Computed values

| Compound | System | Functional | Remark | Reaction energy (to the separated products) [eV] | Reaction energy (to the adsorbed products, before desorption) [eV] | Desorption energy of the gaseous product [eV] |
|---|---|---|---|---|---|---|
| otherwise adsorbate-free InSb(110) surface | reaction C2H5* + H* → C2H6(g) (recombinative desorption) at two top atoms that face each other across a trough (In-C2H5 and Sb-H), 1.80 nm² cell | HSE06-D3(BJ)//r²SCAN+rVV10 | not checked against measurements | -0.99 | -1.32 | 0.33 |